Computed values

compound & space group & functional & heat of formation [eV atom⁻¹] & measured \\
\hline
H5NF2 & Imm2 & vdW-DF3-opt1 & -1.15 & H5NF2 (solid, Pmna): formation enthalpy -191.9 kcal/mol, or -1.04 eV/atom (single crystal, 298 K) \\
Ge2In2S5 & P-3m1 & rVV10 & -0.52 & - \\
CaCu2Zn3 & P6/mmm & r2SCAN+SOC & -0.23 & - \\
K2In2SiGe3O12 & P1 & SevenNet-0 (machine-learned potential) & -1.92 & - \\